GFN1-xTB (tight binding) gives Al6PAs5 (Cm) a bulk elastic modulus of 68 GPa.
MACE-MPA-0 (machine-learned potential) predicts that Ag3Al (Fm-3m, #225) has a bulk elastic modulus of 98 GPa.
PET-OMAD-S (machine-learned potential) gives HfTa2Nb2C5 (P-1, #2) (P-1 order) a bulk elastic modulus of 278 GPa.
SevenNet-l3i5 (machine-learned potential) predicts that modified-fluorite ruthenium(IV) oxide has a bulk elastic modulus of 292 GPa. Experiment gives it a bulk modulus of 399 GPa (cubic Pa-3).
PET-OMat-S (machine-learned potential) gives TiPt3Al2 (P-3m1, #164) a bulk elastic modulus of 176 GPa.
PET-OMAD-S+D3(BJ) (machine-learned potential) predicts that CdSc2S4 (I-4, #82) has a bulk elastic modulus of 27 GPa.
PET-OMAD-S (machine-learned potential) predicts that Pt10PbSnSi2 (Pmmm, #47) has a bulk elastic modulus of 203 GPa.
DFT (PBE) gives HfTiGe2Si2 (F222, #22) a bulk elastic modulus of 125 GPa.
PET-OMAD-S (machine-learned potential) predicts that In4PAs2Sb (Pmm2) has a bulk elastic modulus of 52 GPa.
PBE+D3 predicts that CsNaF2 (P4/mmm, #123) has a bulk elastic modulus of 31 GPa.
SevenNet-l3i5 (machine-learned potential) gives RuCuAl4 (I422, #97) a bulk elastic modulus of 106 GPa.
DFT (PBE) gives Mg3ZnN (Pm-3m, #221) a bulk elastic modulus of 71 GPa.
PET-MAD-S 1.6 (machine-learned potential) predicts that NaSnSb (P63mc) has a bulk elastic modulus of 27 GPa.
MACE-MPA-0 (machine-learned potential) gives Sc2YN3 (Immm, #71) a bulk elastic modulus of 188 GPa.
Stillinger-Weber (force field) gives Hg5SeTe4 (I-4, #82) a bulk elastic modulus of 44 GPa.
DFT (PBE) predicts that MgGa2O4 (R3m) has a bulk elastic modulus of 162 GPa. In the lab, MgGa2O4 (spinel, Fd-3m) shows a bulk modulus of 192 GPa (single crystal, 298 K, calculated from measured stiffnesses).
DFT (PBE) predicts that K2BrI (P4/mmm, #123) has a bulk elastic modulus of 12 GPa.
PET-MAD-S 1.6 (machine-learned potential) gives Ga2AlP2Sb (Cm) a bulk elastic modulus of 68 GPa.
PET-OMat-S+D3(BJ) (machine-learned potential) predicts that Mg3SSeTe (P3m1) has a bulk elastic modulus of 46 GPa.
PET-MAD-S 1.6 (machine-learned potential) predicts that WTiO4 (Cmmm, #65) has a bulk elastic modulus of 241 GPa.
DFT (PBE) predicts that rock-salt NbC (Fm-3m) has a bulk elastic modulus of 301 GPa. Experimentally, it has a bulk modulus of 311 GPa (NaCl type).
DFT (PBEsol) gives rubidium cadmium bromide (RbCdBr3) (Pm-3m, #221) a bulk elastic modulus of 30 GPa.
AM05 predicts that sodium bromide (NaBr) (P63/mmc, #194) (started as P-62m) has a bulk elastic modulus of 18 GPa. Experimentally, NaBr (Fm-3m) has a bulk modulus of 20 GPa (298 K).
MACE-MPA-0 (machine-learned potential) predicts that H2Mg2SiO5 (Imm2, #44) has a bulk elastic modulus of 69 GPa.